Computed values

AlZnIr2 (space group Fm-3m) | rSCAN | average DOS within approximately ±0.2 eV of the Fermi level: 0.230 states/eV per atom | mean carrier speed at the Fermi energy: 10.35 10⁵ m/s
BiAgRb2 (space group Cmcm) | DFT (LDA) (remark: doubtful: it includes the strain energy of another functional's geometry) | E_f: -0.29 eV/atom
RuNb2TaN4 (space group P3m1) | DFT-r2SCAN | average DOS within approximately ±0.2 eV of the Fermi level: 0.478 states/eV per atom
TaNbMoP3 (space group Cm) | PET-MAD-S 1.6 (machine-learned potential) | K_0: 175 GPa
AlB4N5 (space group I-4m2), -1% uniaxial deformation along [110] | DFT-r2SCAN | average volume per atom: 6.7 Å3/atom
SnAu2Sb2 (space group C2/m) | AM05 | average DOS within approximately ±0.4 eV of the Fermi level: 0.466 states/eV per atom
CoFeMn2Ba2P4 (space group C222) | DFT-PBEsol | average DOS within approximately ±0.4 eV of the Fermi level: 0.784 states/eV per atom | modulus of rigidity (Hill average): 58.62 GPa | Young's modulus (Voigt–Reuss–Hill average): 146.0 GPa | Γ-point frequency of the computational cell's topmost phonon branch: 435.5 cm-1 | ΔE_mix vs. I-4m2 BaMnCoP2 and I-4m2 BaMnFeP2: -2.249 meV/atom | Voigt-Reuss-Hill Poisson ratio ν_VRH: 0.245
CoGe2 (space group Fm-3m) | mBEEF (remark: doubtful: it includes the strain energy of another functional's geometry) | total energy with respect to the I4/mcm structure: -67.41 meV/atom
MoV4 (space group R-3m), at p = 12 GPa | AM05 | average volume per atom: 12.8 Å3/atom
NaCaClBr2 (space group Cmcm) | DFT-PBEsol | v_t (polycrystal): 1.621 km/s | Debye temperature from elastic wave velocities: 180.4 K
PdIr2Y3 (space group P4/mmm) | DFT (LDA) | E_f: -0.85 eV/atom
GaTi4C2P (space group P-6m2) | DFT-PBEsol | second-order elastic constant C33: 302.5 GPa | second-order elastic constant C44: 135.7 GPa | Voigt-Reuss-Hill Poisson ratio ν_VRH: 0.223 | v_L (polycrystal): 7.876 km/s | v_t (polycrystal): 4.705 km/s | Debye temperature from elastic wave velocities: 662.5 K